Calculated properties

1. Mo2FeCoIr4 [Pmmm, orthorhombic], 1 + 1 superlattice: DFT (PBEsol) elastic Debye temperature 488.2 K
2. Pd2B [Pnnm, orthorhombic]: DFT (PBEsol) elastic Debye temperature 324.3 K
3. Cd3Zn3Se2Te4 [Pm, monoclinic]: Stillinger-Weber (force field) elastic Debye temperature 225.0 K
4. ordered Cr2Al0.5Ga0.5 [P4/mmm, tetragonal], 1 + 1 superlattice: r2SCAN meta-GGA (remark: doubtful) elastic Debye temperature 567.4 K
5. ordered Hf1.5Zr1.5N [R32, rhombohedral], 1 + 1 superlattice: SevenNet-l3i5 (machine-learned potential) elastic Debye temperature 287.1 K
6. MnIr5 [Cmmm]: MACE-MPA-0 (machine-learned potential) elastic Debye temperature 429.1 K
7. BaCaCu2AsSb [Pmma], 1 + 1 superlattice: PET-OMat-S (machine-learned potential) elastic Debye temperature 264.1 K
8. HfNbSi2C4 [Pm], 1 + 1 superlattice: PET-MAD-S 1.6 (machine-learned potential) elastic Debye temperature 512.3 K
9. LaGdTa2O8 [P2], 1 + 1 superlattice: MACE-MPA-0 (machine-learned potential) elastic Debye temperature 376.5 K
10. Sc4Zn2SeS [Amm2, orthorhombic], 1 + 1 superlattice: PET-MAD-S 1.6 (machine-learned potential) elastic Debye temperature 380.4 K
11. MoWB [P4/nbm], 2 + 2 superlattice: DFT (PBEsol) elastic Debye temperature 502.5 K
12. Ir4In3Pb3 [P2/m, monoclinic], 1 + 1 superlattice: DFT (PBEsol) elastic Debye temperature 196.1 K
13. Sc4CoZnAlGa [R3m], 1 + 1 superlattice: SevenNet-0 (machine-learned potential) elastic Debye temperature 257.0 K
14. Ca2SnPbAsP [Pm], 2 + 2 superlattice: r2SCAN meta-GGA elastic Debye temperature 248.9 K
15. ZrSnSi2O8 [I-4], 1 + 1 superlattice: rigid-ion Morse (force field) elastic Debye temperature 701.2 K
16. CrTi2HfC2N2 [Cm, monoclinic], 2 + 2 superlattice: MACE-MPA-0 (machine-learned potential) elastic Debye temperature 662.3 K